{"formula": "Co2PdSi2", "sg": "#127", "case": "point defect Ge_Si, 1 in 12", "xc": "HSE", "density of states within about 0.4 eV of the Fermi level [states/eV per atom]": 0.365}
{"formula": "Pb4Si4Ge3C5", "sg": "Imm2", "xc": "GGA-PBEsol", "density of states within about 0.4 eV of the Fermi level [states/eV per atom]": 0.237}
{"formula": "Rb2ZrBr6", "sg": "#87", "case": "point defect Vac_Br^0 (5-fold site), 36-atom cell", "xc": "HSE", "computed widest gap near the Fermi level [eV]": 3.072, "net spin moment of the cell [μB]": 1, "largest spin moment on one atom [μB]": 0.431}
{"formula": "SbAs3P12", "sg": "#160", "xc": "PET-OMat-S (machine-learned potential)", "remark": "doubtful: it includes the strain energy of another functional's geometry", "formation energy [eV/atom]": 0.11}
{"formula": "yttrium orthovanadate (YVO4)", "sg": "#141", "case": "point defect Se_V, 1 in 6", "xc": "GGA-PBEsol", "substitution energy [eV]": 7.59}
{"formula": "FeRhCoGa", "sg": "#216", "case": "(110) slab, 6.2 Å film", "xc": "optPBE-vdW", "work function [eV]": 4.90}
{"formula": "Sr4GaBi", "sg": "C2/c", "case": "(010) surface, 14.7 Å film", "xc": "HSE12", "remark": "doubtful: it includes the strain energy of another functional's geometry", "surface energy [J/m2]": 0.32}
{"formula": "RhZn7", "sg": "Fm-3m", "case": "neutral Zn-on-Rh antisite, 32-atom cell", "xc": "HSE", "density of states within about 0.4 eV of the Fermi level [states/eV per atom]": 0.207}
{"formula": "Nb2RuPd5", "sg": "Pbam", "case": "neutral N interstitial, 32-atom cell, from the pure elements", "xc": "OFR2", "remark": "doubtful: it includes the strain energy of another functional's geometry", "formation energy [eV]": 0.31}
{"formula": "In6GaP4As3", "sg": "#1", "case": "point defect Vac_In^0 (site 1 of 6), 28-atom cell, from the pure elements", "xc": "HSE", "remark": "doubtful: it includes the strain energy of another functional's geometry", "formation energy [eV]": 3.88}
{"formula": "Y2TiNbSi2", "sg": "#115", "case": "point defect Vac_Ti^0, 24-atom cell", "xc": "HSE", "density of states within about 0.4 eV of the Fermi level [states/eV per atom]": 0.508, "largest spin moment on one atom [μB]": 1.050}
{"formula": "ordered In0.4Ga0.6As0.2Sb0.8", "sg": "#44", "case": "(010) slab, 8.8 Å film", "xc": "HLE16", "ionization potential [eV]": 5.71}
{"formula": "ZnIn2SnAs4", "sg": "#121", "case": "point defect Te_As, 1 in 16", "xc": "BEEF-vdW", "remark": "doubtful: it includes the strain energy of another functional's geometry", "substitution energy [eV]": 0.15}
{"formula": "Zn3S2Se", "sg": "#186", "case": "point defect Te_S (site 1 of 2), 1 in 16", "xc": "PET-MAD-S 1.6 (machine-learned potential)", "substitution energy [eV]": 1.24}
{"formula": "Sn2PtS6", "sg": "#12", "case": "two-dimensional (2D) nanosheet, 2 layers", "xc": "HSE06+D3", "computed smallest direct gap [eV]": 2.705}
{"formula": "Mn3Ga2Al", "sg": "Cmmm", "case": "(100) surface, 3.8 Å film", "xc": "HISS", "remark": "doubtful", "work function [eV]": 4.13}